DFT results

Zr$_4$Co$_2$In$_4$Sn (P2/m, monoclinic) / r2SCAN / 5p-projected electron count per In site in the occupied bands: 2.2 / E$_F$-referenced center of mass of the occupied In 5p partial DOS: -2.96 eV / 5s-projected electron count per Sn site in the occupied bands: 1.3 / E$_F$-referenced center of mass of the occupied Sn 5s partial DOS: -7.71 eV / 5p-projected electron count per Sn site in the occupied bands: 2.7 / E$_F$-referenced center of mass of the occupied Sn 5p partial DOS: -3.24 eV
Gd$_3$Sn$_7$ (Cmmm, orthorhombic) / r2SCAN / maximum integrated spin magnetization within an atomic sphere: 7.17 Bohr magnetons